At the DD-PBE0 on HSE06 geometries level, a vanadium-on-Hf substitution in monoclinic HfO2 (charge -1, spin 1, about C1 symmetry, nucleus: O with 3 Hf at 2.12 to 2.21 Å and 1 V at 2.18 Å, 2.18 Å from the atom with the most spin) shows an isotropic ¹⁷O HFCC of 2.12 MHz, an anisotropic ¹⁷O hyperfine coupling constant b (A∥ = a + 2b) of 0.98 MHz, a ¹⁷O C_Q of -1.00 MHz and a N↑ − N↓ in the atom's Voronoi cell of 0.014 electrons.